First-principles data

According to DFT-r2SCAN, Cs3Rb3Bi2 [P3m1, #156] has a calculated smallest direct gap of 0.372 eV. According to r2SCAN+D3(BJ)-ATM, a Sc6Sn2N(111) slab [Fm-3m, #225] (10.3 Å film) has a surface energy of 1.34 J/m². At the mBEEF level, the (110) surface of AgP3O8 [C2/m] (12.3 Å film) shows an ionization potential of 6.82 eV. At the SOGGA11 level, the neutral oxygen self-interstitial (O_i) in KGeO6I [P312, #149] (27-atom cell, from the pure elements) shows a defect formation energy of 1.98 eV. According to PET-OMat-S (machine-learned potential), SrCa3Se4 [Imma] has a bulk modulus of 46 GPa. At the DFT-PBEsol level, Lu substituting for U in UAl2 [Fd-3m] (1 in 8) shows a substitution energy of -0.98 eV. According to PET-MAD-S 1.6 (machine-learned potential), Sr2Au2Sb [Immm, #71] has a shear modulus (Hill average) of 18.74 GPa, a Young's modulus (Hill average) of 49.76 GPa and a Poisson's ratio (Hill average) of 0.327. At the DFT-HSE06 level, neutral interstitial hydrogen (H_i) in RuMn3S6 [R-3, #148] (30-atom cell, from the pure elements) (remark: not the ground state; doubtful: it includes the strain energy of another functional's geometry) shows a defect formation energy of 0.77 eV. At the DFT-r2SCAN level, Sc8RuPtPd4Zn2 [C2/m, #12] shows a density of states within about 0.4 eV of the Fermi level of 0.583 states/eV per atom and an energy of mixing from Sc4RuPd2Zn and Sc4PtPd2Zn in the R-3m structure of -3.572 meV/atom. At the rMGGAC level, neutral antisite beryllium on the tungsten sublattice (Be_W) in C14 Be2W (36-atom cell) shows a density of states within about 0.4 eV of the Fermi level of 0.223 states/eV per atom. According to SCAN, CsAgCdTe2 [I-4m2, #119] has a calculated widest gap near the Fermi level of 1.276 eV and a calculated gap between filled and empty levels of 1.276 eV. According to DFT (LDA), Zr2WMo3 [R-3m, #166] has a density of states within about 0.4 eV of the Fermi level of 0.618 states/eV per atom. According to PET-OMat-S (machine-learned potential), the neutral rhodium self-interstitial (Rh_i) in La6RhZn2 [P-62m, #189] (27-atom cell, from the pure elements) has a defect formation energy of -1.17 eV. At the DFT-r2SCAN level, TiGeO4 [I41/a, #88] shows an energy of formation of -2.46 eV per atom. At the DFT-HSE06 level, a Ta5Nb4Pd(110) slab [P4/mmm, #123] (9.3 Å film) shows a density of states within about 0.2 eV of the Fermi level of 0.759 states/eV per atom. At the DFT-PBEsol level, V7Co [I4/mmm, #139] shows an energy of formation of -0.10 eV per atom.